| Crystal | Space group | Case | Method | Result |
|---|---|---|---|---|
| W2IrAg | Pmm2 | at p = 4 GPa | PBEsol | mean density of states in a window of roughly ±0.2 eV centred on EF 0.650 states/eV per atom; avg. Fermi velocity vF 3.953 10⁵ m/s |
| Tl2AsBi | I-42d | (110) biaxial strain, ε = +1.2% | PET-OMat-S (machine-learned potential) | cell volume per atom 37.9 Å³ per atom |
| Sc2GeTe4 | Fd-3m | - | HSE06 | E_form -0.99 eV atom⁻¹ |
| Rh2Cu3 | R-3m | - | PBEsol | mean density of states in a window of roughly ±0.2 eV centred on EF 0.850 states/eV per atom; G_Hill 93.79 GPa; Young's modulus (Voigt–Reuss–Hill average) 245.0 GPa; elastic tensor component C11 379.6 GPa; elastic tensor component C12 145.2 GPa; elastic tensor component C13 125.1 GPa |